| crystal | symmetry | case | theory | result |
|---|---|---|---|---|
| ScGaO3 | R-3 | - | r2SCAN meta-GGA | root-mean-square displacement of scandium along the c axis at 298 K 0.066 angstrom; square root of the mean-square displacement (MSD) of Sc along an axis normal to c at 298 K 0.063 angstrom; root-mean-square displacement of gallium along the c axis at 298 K 0.065 angstrom; square root of the mean-square displacement (MSD) of Ga along an axis normal to c at 298 K 0.060 angstrom; root-mean-square displacement of oxygen along the c axis at 298 K 0.074 angstrom; square root of the mean-square displacement (MSD) of O along an axis normal to c at 298 K 0.068 angstrom |
| ScIn(AsO4)2 | #119 | at T = 600 K | r2SCAN meta-GGA | median mean free path of heat carriers 11 nm; median v$_g$ (heat carriers) 3.4 km/s; median τ of heat-carrying phonons 3.0 ps |
| Cr$_2$MnO$_8$ | P-3, no. 147 | at 300 K | r²SCAN+U+rVV10 | lattice thermal conductivity κ$_L$ in the a direction 7.2 W m⁻¹ K⁻¹; κ$_{lat}$ (b axis) 7.2 W m⁻¹ K⁻¹; κ$_{ph}$ ∥ c 1.9 W m⁻¹ K⁻¹ |
| SrYO$_4$B | Pnma, no. 62 | at 300 K | r2SCAN meta-GGA | phononic part of the thermal conductivity 3.6 W m⁻¹ K⁻¹; k$_L$ (no isotope scattering) 3.7 W m⁻¹ K⁻¹; κ$_L$ at 100 nm grain size 2.7 W m⁻¹ K⁻¹; thermal diffusivity α (lattice only) 1.7 mm²/s; heat capacity at constant volume (C$_v$) 2.16 MJ/(m³ K); specific-heat-weighted anharmonic phonon linewidth in percent of frequency 2.0 |
| Ca2V(HPO4)2(PO4)·H2O | C2/c | - | r²SCAN+U and HSE06 | ω$_{LO}$,max 3617 cm⁻¹ |
| PbCa$_3$H$_2$ | Cmcm, no. 63 | at 300 K | r2SCAN meta-GGA | lattice thermal conductivity κ$_L$ in the a direction 1.9 W m⁻¹ K⁻¹; κ$_{lat}$ (b axis) 1.8 W m⁻¹ K⁻¹; κ$_{ph}$ ∥ c 3.0 W m⁻¹ K⁻¹ |
| ZrCaGe$_2$O$_7$ | C2, no. 5 | - | r2SCAN meta-GGA | ω$_{LO}$,max 924 cm⁻¹ |
| β-boron trioxide | - | free carriers (electrons) | r²SCAN+SOC | Seebeck coefficient at room temperature and a carrier concentration of 1e+18 cm⁻³ -434 μV K⁻¹; Seebeck coefficient at room temperature and a carrier concentration of 1e+19 cm⁻³ -241 μV K⁻¹; Seebeck coefficient at room temperature and a carrier concentration of 1e+20 cm⁻³ -85 μV K⁻¹; Seebeck coefficient at room temperature and a carrier concentration of 1e+21 cm⁻³ -60 μV K⁻¹ |